DFT results

| Crystal | Space group | Functional | Bulk elastic modulus [GPa] |
|---|---|---|---|
| TbMn6Sn6 | P6/mmm, hexagonal | DFT-r2SCAN | 60 |
| YAg3Al2 | Cmmm, orthorhombic | DFT-r2SCAN | 99 |
| Sc5Pd4Ag | P4/mmm, tetragonal | DFT-r2SCAN | 114 |
| CrNi5 | P-62m, hexagonal | DFT-r2SCAN | 205 |
| V2WRu | Fm-3m | DFT-r2SCAN | 269 |
| PdAu4Zn5 | P4/mmm | DFT-r2SCAN | 140 |
| TaSe | R-3m, rhombohedral | r2SCAN+rVV10 | 60 |
| Ca4Ni2RuC5 | C2/m, monoclinic | DFT-r2SCAN | 88 |
| Sc(OH)3 | R-3 | DFT-r2SCAN | 77 |
| Ba2MgRh4Sb3 | P-4m2 | DFT-r2SCAN | 90 |
| Ca2Ni3Sn | R-3m, rhombohedral | DFT-r2SCAN | 88 |
| Bi2NiHfO6 | P2_1/c, monoclinic | r2SCAN+U | 159 |